{"formula": "calcite-type CO3Zn", "xc": "GW (G0W0@PBE)", "calculated smallest direct gap [eV]": 7.194}
{"formula": "Ge2Nb3Ta3", "sg": "R32, #155", "case": "-0.75% uniaxial deformation along [0001]", "xc": "GGA-PBEsol", "avg. transverse strain ε_T [%]": 0.278}
{"formula": "Mo2STe3", "sg": "Imm2", "xc": "rev-vdW-DF2", "remark": "doubtful", "conduction-band effective mass [m_0]": 0.67}
{"formula": "Ge2HfZrO6", "sg": "P4/mmm", "xc": "SevenNet-l3i5 (machine-learned potential)", "frequency of the lowest Γ-point optical mode (negative values denote imaginary frequencies) [cm^-1]": -287.6}
{"formula": "Sb2Se5Sn2", "sg": "Cm, #8", "case": "(001)-plane biaxial strain: +2.4%", "xc": "PET-OMat-S (machine-learned potential)", "strain-induced change in total energy [meV atom⁻¹]": 7.126, "half-trace of the in-plane stress tensor (compression negative) [GPa]": 1.558}
{"formula": "AlIn3O6", "sg": "R-3, #148", "case": "R3 ordered phase, 12% dissimilar pairs", "xc": "GGA-PBEsol", "ρ_calc [g/cc]": 6.628, "mean nearest-neighbour distance [Å]": 2.034, "lattice parameter along the a axis [Å]": 5.309, "cell parameter along the c axis [Å]": 28.78}
{"formula": "Ga2InN3", "sg": "I-4m2, #119", "case": "(001)-plane biaxial strain: -1%", "xc": "GGA-PBEsol", "remark": "without LO-TO splitting", "ω_max(Γ) [cm^-1]": 656}
{"formula": "HfSe2", "sg": "I-42d, #122", "xc": "r²SCAN", "remark": "doubtful", "conduction-band effective mass [m_0]": 1.12}
{"formula": "GaAlAs2", "sg": "P3m1", "xc": "GGA-PBEsol", "remark": "doubtful", "static dielectric constant ε_0": 13.7}
{"formula": "AgCl6InK2", "sg": "Fm-3m, #225", "xc": "GGA-PBEsol", "remark": "without LO-TO splitting", "ω_max(Γ) [cm^-1]": 294}
{"formula": "HfMoO5", "sg": "Amm2, #38", "xc": "GGA-PBE", "ρ_calc [g/cc]": 5.844, "mean nearest-neighbour distance [Å]": 1.912, "lattice parameter along the a axis [Å]": 3.847, "lattice parameter b [Å]": 3.867, "cell parameter along the c axis [Å]": 13.54, "average Hf-site bond length (6 nearest neighbors) [Å]": 2.113}
{"formula": "MoSi2Ti", "sg": "Pmm2, #25", "case": "(001)-plane biaxial strain: -1.5%", "xc": "DFT-LDA", "DOS within ~0.2 eV of E_F [states/eV per atom]": 0.464, "average v_F [10⁵ m/s]": 5.131, "strain-induced change in total energy [meV atom⁻¹]": 6.152, "half-trace of the in-plane stress tensor (compression negative) [GPa]": -4.461}
{"formula": "Cu3Ni", "sg": "P-6m2, #187", "xc": "MACE-MPA-0 (machine-learned potential)", "atomic volume [Å³ per atom]": 11.7}
{"formula": "C3O8W", "sg": "C2, #5", "xc": "GGA-PBEsol", "average C-site bond length (4 nearest neighbors) [Å]": 1.401}
{"formula": "AsMnPTi", "sg": "P3m1, #156", "xc": "GGA-PBE", "atomic volume [Å³ per atom]": 15.6}
{"formula": "beta-NOTa", "xc": "DFT-LDA", "calculated bandgap [eV]": 1.80, "observed": "band gap = 2.29 eV"}
{"formula": "ScInAl2N4", "sg": "P3m1", "case": "at 1.5 GPa", "xc": "HSE03", "calculated smallest direct gap [eV]": 2.518}
{"formula": "SnSi5", "sg": "Imm2", "case": "-3% biaxial strain in the (001) plane, other dimensions held", "xc": "GGA-PBEsol", "mean nearest-neighbour distance [Å]": 2.339, "shortest Sn–neighbor distance in the first coordination shell [Å]": 2.509, "distance from Sn to its farthest first-shell neighbor [Å]": 2.539}
{"formula": "rutile O2W", "sg": "P42/mnm, #136", "xc": "GGA-PBEsol", "DOS within ~0.2 eV of E_F [states/eV per atom]": 0.279}
{"formula": "Hg6S3Se2Te", "sg": "P3m1, #156", "xc": "r²SCAN", "remark": "doubtful: it includes the strain energy of another functional's geometry", "heat of formation [eV per atom]": -0.18}
{"formula": "TiSnS4", "sg": "I-4m2", "xc": "GGA-PBE", "calculated bandgap [eV]": 0.47}
{"formula": "AlGaInN3", "sg": "Cm, #8", "case": "-1.2% uniaxial deformation along [100]", "xc": "GGA-PBE", "lattice parameter along the a axis [Å]": 12.09, "lattice parameter b [Å]": 3.297, "cell parameter along the c axis [Å]": 7.834, "ρ_calc [g/cc]": 5.577, "mean nearest-neighbour distance [Å]": 1.959, "shortest Al–neighbor distance in the first coordination shell [Å]": 1.889}
{"formula": "Fe3Mn", "sg": "Pm-3m, #221", "xc": "GGA-PBE", "remark": "doubtful", "heat of formation [eV per atom]": 0.13}
{"formula": "HfPtSe4", "sg": "P2/m", "case": "+0.5% uniaxial strain along [001]", "xc": "PBE+D3(BJ)", "atomic volume [Å³ per atom]": 22.5}
{"formula": "O4SiTi", "sg": "P63, #173", "xc": "GGA-PBEsol", "heat of formation [eV per atom]": -2.96}
{"formula": "F4MgZn", "sg": "Cmmm, #65", "xc": "DFT-LDA", "remark": "without LO-TO splitting", "ω_max(Γ) [cm^-1]": 535}
{"formula": "GaIn2N4Y", "sg": "Pm, #6", "xc": "MACE-MPA-0 (machine-learned potential)", "Hill-averaged shear modulus G_H [GPa]": 37.33, "E_VRH [GPa]": 100.3, "Poisson's ratio (Voigt–Reuss–Hill average)": 0.344, "aggregate compressional wave velocity V_P [km s⁻¹]": 5.132, "v_t (polycrystal) [km s⁻¹]": 2.503, "Debye temperature from elastic constants [K]": 335.9}
{"formula": "Bi4IKO6", "sg": "P6/mmm, #191", "xc": "GGA-PBEsol", "ρ_calc [g/cc]": 5.993, "mean nearest-neighbour distance [Å]": 2.352, "lattice parameter along the a axis [Å]": 6.023, "cell parameter along the c axis [Å]": 9.682, "average Bi-site bond length (3 nearest neighbors) [Å]": 2.075}
{"formula": "SnGeSeTe", "sg": "Pmm2", "case": "+1.5% biaxial strain in the (001) plane, other dimensions held", "xc": "GGA-PBEsol", "mean nearest-neighbour distance [Å]": 2.841, "shortest Te–neighbor distance in the first coordination shell [Å]": 3.008, "distance from Te to its farthest first-shell neighbor [Å]": 3.126}
{"formula": "Ge2Pd3PtSi2", "sg": "Pm, #6", "case": "strained +4.5% in shear between [010] and [001]", "xc": "r²SCAN", "DOS within ~0.2 eV of E_F [states/eV per atom]": 0.244, "strain-induced change in total energy [meV atom⁻¹]": 7.530, "shearing stress [GPa]": 3.370}
{"formula": "AlGaInO6Sc", "sg": "Cm, #8", "case": "+3% uniaxial deformation along [010]", "xc": "DFT-LDA", "remark": "doubtful: it includes the strain energy of another functional's geometry", "strain-induced change in total energy [meV atom⁻¹]": 12.02}
{"formula": "ReCrO4", "sg": "Immm", "case": "+0.75% uniaxial strain along [001]", "xc": "GGA-PBE", "lattice parameter along the a axis [Å]": 5.643, "lattice parameter b [Å]": 6.567, "cell parameter along the c axis [Å]": 6.856, "ρ_calc [g/cc]": 7.902, "mean nearest-neighbour distance [Å]": 1.934, "shortest Cr–neighbor distance in the first coordination shell [Å]": 1.897}